Calculated properties

Within PET-OMat-S (machine-learned potential), ZrCuAl2 in Cmcm is found to have a Hill shear modulus of 56.27 GPa, an aggregate Young's modulus Y (VRH) of 145.2 GPa, a polycrystalline Poisson's ratio ν (Hill average) of 0.290, a polycrystalline longitudinal sound velocity of 5.998 km s⁻¹, a transverse acoustic velocity v_T in polycrystalline form of 3.261 km s⁻¹ and a Debye temperature Θ_D from the average sound velocity of 426.5 K.